Simulation summary

## SrMg2Ag2Sn2 in R-3m, (10-10) surface, 6.8 Å film
DFT-r2SCAN results
calculated band gap: 0.00 eV

## orthorhombic MgGeN2, substitutional Pd on the Ge site, 1 of 8 replaced
rSCAN results
remark: doubtful: it includes the strain energy of another functional's geometry
substitution energy: 5.69 eV

## Y4ScSe4 in I4/m, #87
DFT-PBEsol results
density of states within about 0.2 eV of the Fermi level: 0.681 states/eV per atom
shear modulus (Hill average): 32.64 GPa
Young's modulus (Hill average): 85.58 GPa
elastic constant C11: 131.4 GPa
elastic constant C12: 59.48 GPa
elastic constant C13: 27.03 GPa

## Ti2Al in P63/mmc, #194
DFT-PBEsol results
density of states within about 0.4 eV of the Fermi level: 1.087 states/eV per atom

## LaScRhSi2 in I-4m2, #119, neutral Rh-on-Sc antisite, 25-atom simulation cell
DFT-PBEsol results
density of states within about 0.4 eV of the Fermi level: 0.440 states/eV per atom

## Ba3VO6 in Cmc21, #36
r²SCAN+D3(BJ) results
largest spin moment on one atom: 0.513 μB

## Sc8P3S4 in C2/m, #12, substitutional As on the P site (site 2 of 2), 1 of 6 replaced
OFR2 results
remark: doubtful: it includes the strain energy of another functional's geometry
substitution energy: 0.40 eV

## demicheleite-(Cl) (BiSCl), substitutional Pb on the Bi site, 1 of 8 replaced
HSE06+D3(BJ) results
calculated widest gap near the Fermi level: 2.334 eV
calculated gap between filled and empty levels: 0.000 eV
experiment: undoped BiSCl (SbSI type, Pnma): band gap 1.89 eV

## Ag2H2OFI in P21, #4, neutral I vacancy, relative to the pure elements, supercell of 28 atoms
DFT-HSE06 results
remark: doubtful: it includes the strain energy of another functional's geometry
formation energy: 2.75 eV

## SrO6Br2 in Cc, #9
DD-RSH-CAM results
calculated widest gap near the Fermi level: 8.031 eV
calculated gap between filled and empty levels: 8.031 eV

## Y6Bi3TeSe2 in C2/m
DFT-PBEsol results
lowest optical phonon at the zone centre (negative if imaginary): 47.83 cm⁻¹

## RbO4Br in Pnma, neutral O vacancy (site 1 of 3), 48-atom cell, from the pure elements
MS0 results
remark: doubtful: it includes the strain energy of another functional's geometry
formation energy: -0.47 eV

## CoPtNiCuAl4 in I4mm, #107
PBEsol+DMFT results
largest lasting moment of a d shell in the paramagnet: 0.604 μB
largest instantaneous moment of a d shell: 1.420 μB
mass enhancement of the quasiparticles: 1.780

## AgCu2Zn3 in P4/mmm, #123, neutral Ag-on-Zn antisite (14-fold site), 24-atom simulation cell
DFT-r2SCAN results
remark: doubtful
density of states within about 0.4 eV of the Fermi level: 0.235 states/eV per atom

## Y2Rh3Sn5 in P21, #4, substitutional Cd on the Sn site (site 5 of 5), 1 of 20 replaced
DFT (LDA) results
density of states within about 0.4 eV of the Fermi level: 0.470 states/eV per atom

## Ca2PbI6 in R-3m, neutral I vacancy (site 3 of 3), 36-atom cell
r²SCAN+D3(BJ) results
net spin moment of the cell: 1 μB
largest spin moment on one atom: 0.110 μB

## Sc3RuAl2 in P4/mmm, #123
DFT (LDA) results
density of states within about 0.4 eV of the Fermi level: 0.421 states/eV per atom

## HgTe in P42/mnm
WC results
remark: doubtful: it includes the strain energy of another functional's geometry
formation energy: -0.08 eV/atom
experiment: HgTe (F-43m): formation enthalpy -33.9 kJ/mol (298 K)

## Zr5Pb3Te in P63/mcm, #193, neutral Zr vacancy (7-fold site), 36-atom simulation cell
DFT-r2SCAN results
density of states within about 0.4 eV of the Fermi level: 0.512 states/eV per atom

## CsZnAs in C2/m, #12
HSE12s results
calculated smallest direct gap: 1.707 eV

## Ca2CuGe2 in C2/m, #12, (010) face, film thickness 4.3 Å
DFT-PBEsol results
work function: 2.97 eV

## anti-CdCl2-type Cs2O in R-3m, #166, (11-20) face, film thickness 12.4 Å
DFT-PBEsol results
ionization energy: 2.18 eV

## La9In3O2 in P-3m1, #164, substitutional Sn on the In site (site 2 of 2), 1 of 6 replaced
DFT-r2SCAN results
lattice constant a: 7.217 Å
lattice constant c: 8.880 Å
mean distance from the doped site to its 12 nearest neighbours: 3.601 Å
change in volume per atom: -0.250 %

## Cd4OSe3 in Pmn21, #31
BEEF-vdW results
calculated band gap: 0.22 eV

## CsICl6 in R-3m, #166, (11-20) face, film thickness 20.0 Å
DFT-HSE06 results
surface energy: 0.02 J/m2

## WRh3 in P63/mmc, Ru substituting for Rh, 1 in 18
DFT-r2SCAN results
density of states within about 0.4 eV of the Fermi level: 0.660 states/eV per atom

## Sr2CuO3 in Immm, #71, substitutional Re on the Sr site, 1 of 10 replaced
DFT-r2SCAN results
mean distance from the doped site to its 7 nearest neighbours: 2.108 Å
change in volume per atom: 2.571 %

## Ba4Sr3Ca2 in C2/m, (010) surface, 13.3 Å film
DFT-HSE06 results
density of states within about 0.2 eV of the Fermi level: 1.259 states/eV per atom

## RhAg2F8 in C2/m, #12
DFT-r2SCAN results
remark: doubtful: it includes the strain energy of another functional's geometry
formation energy: -1.47 eV/atom

## LaNiGe3 in I4mm, #107, (100) face, film thickness 6.6 Å
DFT-PBEsol results
density of states within about 0.2 eV of the Fermi level: 0.519 states/eV per atom

## In2Ga2P3As in P3m1, #156
DFT-HSE06 results
calculated widest gap near the Fermi level: 0.968 eV
calculated gap between filled and empty levels: 0.968 eV

## Ta2NbIr in P42/mmc, #131, substitutional Ag on the Ir site, 1 of 8 replaced
HISS results
density of states within about 0.4 eV of the Fermi level: 0.477 states/eV per atom